{"formula": "Si₂H₆* decomposition to SiH₃SiH₂* + H* over Co/Si-terminated CoSi(100) with 13.7 atoms/nm² of predeposited silicon", "case": "cell cross-section 1.17 nm^2", "xc": "harmonic transition-state theory on r2SCAN+rVV10//rev-vdW-DF2", "remark": "the same calculation in rev-vdW-DF2 missed its lab check on clean surfaces' barriers; the slab's lower magnetic state isn't used", "log10 k_fwd (s⁻¹) at 200 °C": 7.3, "log10 k_fwd (s⁻¹) at 300 °C": 8.1, "log10 k_fwd (s⁻¹) at 400 °C": 8.6, "log10 k_b (s⁻¹ per site, unit coverages) at 300 °C": -0.9, "log₁₀ of the surface reaction probability per collision from the gas phase at 300 °C": -3.8}
{"formula": "amorphous form of ZrF₄", "case": "reaction ZrBr* + 3 F* → Zr vacancy + ZrF3Br(g) at a top Zr atom (originally bonded to 6 F), 1.39 nm^2 surface supercell", "xc": "rev-vdW-DF2//r2SCAN+rVV10", "remark": "not checked against measurements; one site of one small amorphous model", "energy change on desorption of the etch product [eV]": 2.35}
{"formula": "(1̄11)-oriented monoclinic ZrO₂ after surface hydroxylation (4.5 × 10¹⁴ OH/cm² in bridging sites)", "case": "surface Zr atom (bonded to 6 O, and to C of the adsorbate; 1.2 Å below the adsorbate-free surface's top heavy atom) beside the adsorbed product of the step O-Zr(NMe2)3* → O-Zr(NMe2)(NMeCH2)* + HNMe2 (earlier: Zr(NMe2)4 binds at O-H and loses NMe2 as HNMe2), θ = 0.75 nm⁻²", "xc": "r2SCAN ΔSCF on r2SCAN+rVV10 geometries", "remark": "its lab check passed, but had no case like this; the product may have lower forms; less sure for a transition metal in a compound", "Zr 3d5/2 CLS relative to the substrate component [eV]": -0.01, "Zr 3d5/2 initial-state shift vs. the substrate line [eV]": 0.09, "core-hole screening contribution to the Zr 3d5/2 BE shift relative to the substrate signal [eV]": -0.10}
{"formula": "H₂SO₄-mediated In–O bond scission in the In₂O₃ model cluster In(OH)₂(H₂O)-OIn(OH)₂(H₂O) in water", "case": "reactants plus 3 explicit H2O, preformed etchant complex conc. 1 M, incoming group attaches to the metal first", "xc": "ωB97M-V/SMD//B3LYP-D4", "remark": "this method missed its lab check; the metal has fewer neighbors than in many solids, so may react far more easily than its film; the metal may hold too few waters; ωB97M-V's barriers on metals are below measured ones; forms with a further bridge, which can be much lower, were left out", "gas-phase electronic energy term in the Gibbs free energy barrier ΔG‡ at 25 °C [kJ/mol]": 74.6, "continuum solvation component of the Gibbs free energy barrier at 25 °C [kJ/mol]": -23.3, "ΔZPVE term in ΔG‡ (25 °C) [kJ/mol]": 1.2, "thermal enthalpy term in the activation free energy at 25 °C [kJ/mol]": -0.9, "entropic contribution (−TΔS‡) to the Gibbs free energy of activation at 25 °C [kJ/mol]": 1.5}
{"formula": "a-InGaZnO (In:Ga:Zn = 1:2:1)", "case": "O atom (bonded to 1 In, 1 Ga and 1 Zn; 3.43 Å from the defect) at an O vacancy holding one H (charge -1; as H on metal; the missing O was bonded to 2 In and 1 Ga; nearest metals Zn at 1.6 Å, Ga at 1.7 Å, In at 2.3 Å, In at 2.5 Å and In at 3.7 Å)", "xc": "r²SCAN", "remark": "such values missed their lab check; a learned potential made the glass; metals trap two of the electrons, and in HSE06 such forms are almost never as stable as charge +1", "¹⁷O quadrupolar coupling constant C_Q [MHz]": 4.82, "EFG asymmetry parameter η": 0.45}
{"formula": "monoclinic hafnium oxide", "case": "La_Hf–Cuᵢ complex, total spin moment of 0 μB in the 0 charge state and 1 μB in the -1 charge state, with a metastable structure in the 0 charge state", "xc": "DD-r2SCAN", "remark": "one charge is never the lowest (negative U); the host also self-traps holes; such values missed their lab check", "vertical luminescence energy for valence-band hole capture, initial defect charge -1 [eV]": 4.34}
{"formula": "amorphous Ga-Zn oxide (Ga:Zn = 1:1)", "case": "Ga atom (bonded to 4 O; 3.32 Å from the defect) at an O vacancy holding one H (charge +1; as H on metal; the missing O was bonded to 2 Ga and 1 Zn; nearest metals Ga at 1.8 Å, Ga at 2.7 Å, Zn at 3.0 Å, Zn at 3.5 Å and Ga at 3.6 Å)", "xc": "LAK on r2SCAN geometries", "remark": "such values missed their lab check; a learned potential made the glass", "⁷¹Ga quadrupolar coupling constant C_Q [MHz]": 26.8}
{"formula": "amorphous-phase Ga₂O₃", "case": "Ga atom (bonded to 6 O; 3.94 Å from the defect) at interstitial H (charge -1; as H on metal; nearest metals Ga at 1.7 Å, Ga at 1.8 Å, Ga at 2.6 Å, Ga at 2.9 Å and Ga at 3.2 Å)", "xc": "HSE06 on r2SCAN geometries", "remark": "such values missed their lab check; a learned potential made the glass; usually not the lowest form at this charge", "⁷¹Ga quadrupolar coupling constant C_Q [MHz]": -21.7}
{"formula": "homogeneous gas-phase protolytic reaction between WO(CH₃O)₂F₂ and CH₃OH producing WO(CH₃O)₃F and HF", "xc": "PBE0-D3(BJ)//ωB97X-D3(BJ)", "remark": "the same calculation in ωB97M-V missed its lab check on activation energies; the saddle lies below the separated products", "enthalpic barrier at 298 K from infinitely separated reactants along the singlet reaction path [kJ/mol]": -11.5}
{"formula": "Cu monomer on Ru(0001) with a quarter of the first-layer atoms replaced by Ag", "xc": "transition-state theory on RPBE with PBEsol's prefactor", "remark": "not checked against measurements; the added element's arrangement is assumed", "jump rate per path along the easiest diffusion direction at 25 °C [s⁻¹]": 120000, "jump rate per path along the easiest diffusion direction at 100 °C [s⁻¹]": 3.4e+06, "jump rate per path along the easiest diffusion direction at 250 °C [s⁻¹]": 1.6e+08}
{"formula": "one Ir ad-atom on Ir(111) covered by 1.0 ML of pseudomorphic Cu", "xc": "transition-state theory on PBEsol with r2SCAN+rVV10's prefactor", "remark": "not checked against measurements; it's partly embedded in the top layer; the added element's arrangement is assumed; the prefactor is assumed, and may be tenfold off", "site-exchange rate per path with a top-layer atom, 25 °C [s⁻¹]": 2.8e+09, "site-exchange rate per path with a top-layer atom, 100 °C [s⁻¹]": 1.3e+10, "site-exchange rate per path with a top-layer atom, 250 °C [s⁻¹]": 7.7e+10, "site-exchange rate per path with a top-layer atom, 400 °C [s⁻¹]": 2.1e+11}
{"formula": "wurtzite aluminum nitride", "sg": "P6₃mc", "case": "Oᵢ defect, total spin moment of 1 μB in the -1 charge state and 0 μB in the -2 charge state, with a metastable structure in the -1 charge state", "xc": "DD-r2SCAN", "remark": "one charge is never the lowest (negative U); such values missed their lab check", "vertical transition energy for radiative electron capture, initial charge state -1 [eV]": 2.01, "E_opt (vertical), electron photoionization to the conduction band from charge -2 [eV]": 4.81, "vertical luminescence energy for valence-band hole capture, initial defect charge -2 [eV]": 1.84, "vertical photoionization energy for hole emission from charge state -1 [eV]": 4.64}
{"formula": "TaTiN₂", "sg": "I4₁/amd", "case": "bound F–vacancy pair, with the vacancy on the N site,, F environment Ta_3Ti_3N_12, vacancy formation included, chemical potentials: F from F₂ gas, removed N from the pure element", "xc": "RPBE on rescaled r2SCAN geometries", "remark": "not checked against measurements; the real crystal is probably full of vacancies, unlike this ideal one", "dissolution energy neglecting zero-point vibrations [eV]": -0.34, "zero-point-corrected dissolution energy (zero-point term from r²SCAN) [eV]": -0.33}
{"formula": "amorphous SiO₂ surface with 1.4 free OH/nm²", "case": "etch step (*O)2Si(OH)2 + H2O(g) → (*O)Si(OH)3 + *OH (H2O breaking the Si-O back bond, with a neighbouring group of the surface as the proton's relay; once the site has reacted with 1 H2O), at the Si atom initially coordinated to four O atoms at 1.61, 1.63, 1.63 and 1.64 Å, breaking the 1.63 Å bond, 1.45 nm² supercell", "xc": "r2SCAN+rVV10", "remark": "one patch of a glass that a learned potential made; one site of one small amorphous model; the surface is metastable, as it has a lower form", "ZPE(adsorbed reactant state) − ZPE(separated reactants) [eV]": 0.11}
{"formula": "Al vacancy close to the SiO₂/Al₀.₂₅Ga₀.₇₅N interface for the two polar orientations of Al₀.₂₅Ga₀.₇₅N", "case": "5.8 Å deep in Al₀.₂₅Ga₀.₇₅N, measured from interface 1 (metal-polar (0001) face of Al₀.₂₅Ga₀.₇₅N against SiO₂), 4 N neighbours", "xc": "HSE06", "remark": "one site in one model; the defect moves or rebonds away from this site; not converged with the cell's size; an unsure charge correction; this method missed its lab check", "(+4/+3) charge transition level above the VBM of Al₀.₂₅Ga₀.₇₅N [eV]": 0.31, "trap level (+4/+3) below E_C of Al₀.₂₅Ga₀.₇₅N [eV]": 3.41, "(+4/+3) charge transition level above the VBM of amorphous SiO₂ [eV]": 1.20, "(+4/+3) charge transition level below the CBM of amorphous SiO₂ [eV]": 6.27, "(+3/0) charge transition level above the VBM of Al₀.₂₅Ga₀.₇₅N [eV]": 1.23, "trap level (+3/0) below E_C of Al₀.₂₅Ga₀.₇₅N [eV]": 2.49}
{"formula": "an O vacancy with added NH near the interface of amorphous SiO2 on amorphous InGaZnO4", "case": "0.3 Å into the amorphous SiO2 from interface 1", "xc": "HSE06", "remark": "one site in one model; a nearby site is lower; a lower state of another sort isn't counted; not checked against measurements", "binding energy relative to an isolated NH radical (positive if bound) with the Fermi level at the conduction band minimum of amorphous InGaZnO₄ [eV]": 5.77}